Computed values

At the r²SCAN+rVV10 level, La4SbS3 (Pmmm) shows a stiffness coefficient c44 of 24.4 GPa, a stiffness coefficient c55 of 82.8 GPa and a stiffness coefficient c66 of 23.7 GPa.
According to HSE06, rhombohedral K2Sn(NH2)6 (R-3, no. 148) has a calculated band gap of 3.84 eV.
According to r²SCAN, Zr2Ni2Cu2InAl (P-4m2) has a resistivity–mean free path product along the worst axis of 20.2 ×10⁻¹⁶ Ω m².
According to r²SCAN, tetragonal Hf2TiAgN (P4/mmm, no. 123) has a N 2p PDOS per atom integrated over occupied states of 4.1 and a mean energy of the filled nitrogen 2p states measured from the Fermi level of -5.50 eV.
According to r²SCAN+U, monoclinic GaWMoO6 (Pc, no. 7) has a mean Bader basin volume V_Bader of Ga of 7.0 Å^3, a mean Bader basin volume V_Bader of W of 9.8 Å^3, a mean Bader basin volume V_Bader of Mo of 10.5 Å^3 and a mean Bader basin volume V_Bader of O of 11.9 Å^3.
At the r²SCAN level, La12MgCo6 (Im-3) shows a plasma energy ħω_p of 1.88 eV, an rms electron group velocity at E_F of 2.09 ×10⁵ m/s, a bulk resistivity × electron mean free path of 32.2 ×10⁻¹⁶ Ω m² and a current spin polarisation P of 1 %.
At the r²SCAN level, Ba12SrCa6 (R-3) shows a nearest-neighbour Sr–Ca distance of 3.96 Å and a nearest-neighbour Ba–Ca distance of 4.18 Å.
According to r²SCAN, AgCu2SiSe4 (I-42m) has a resistivity–mean free path product along the worst axis of 28.2 ×10⁻¹⁶ Ω m².
At the r²SCAN level, orthorhombic Hf2Ru3Ir3 (Pmmm, no. 47) shows a wavelength of the reflectance dip of 430 nm and a reflectance at the dip minimum of 45 %.
At the r²SCAN+rVV10 shifted to the HSE06 gap level, monoclinic MgGeSe3 (P2_1/m, no. 11) shows a calculated energy difference ΔE (absorption onset minus band gap) of 0.13 eV, an absorption threshold for vertical transitions at α = 10 μm⁻¹ of 2.56 eV, an absorption coefficient at 589 nm from direct transitions of 2.0 per μm and an ideal PCE at 0.5 μm absorber thickness (direct transitions only) of 27.4 %.
According to r²SCAN, monoclinic LaPO4 (P2_1/c, no. 14) has a La-site V_zz of 9.54 ×10²¹ V/m², an electric field gradient asymmetry η at the lanthanum nucleus of 0.70, a La NQCC (absolute value) of 47.5 MHz, a highest La NQR frequency of 9.64 MHz, a P-site V_zz of -0.97 ×10²¹ V/m² and an electric field gradient asymmetry η at the phosphorus nucleus of 0.63.
At the r²SCAN level, SrCaAuZn (Amm2) shows a heat of formation of -0.53 eV per atom.
At the r²SCAN level, monoclinic Sr2La3PaN6 (C2/m, no. 12) shows a modulus of elasticity in shear of 58.8 GPa, a Young's modulus (Y) of 150 GPa, a Poisson's ratio of 0.28, a density ρ of 6.95 g/cm3, a bulk modulus (K) of 111 GPa and an A^U of 0.53.
At the r²SCAN+rVV10 level, monoclinic CoNSe (C2/m, no. 12) shows a d(log moment)/d(log volume) of 0.39 and a bulk modulus (K) of 11.0 GPa.
At the r²SCAN level, tetragonal Ta4Nb3Mo (P4/mmm, no. 123) shows a bulk modulus B_0 of 199 GPa.
At the r²SCAN+rVV10 shifted to the HSE06 gap level, monoclinic K2TcI2Cl4 (C2/m, no. 12) shows a n_∞ of 2.07, an optical dielectric constant of 4.28, a RI at 589 nm of 2.27, a Δn (long-wavelength limit) of 0.260, a birefringence at 589 nm of 0.430 and an absorption threshold for vertical transitions at α = 1 μm⁻¹ of 2.66 eV.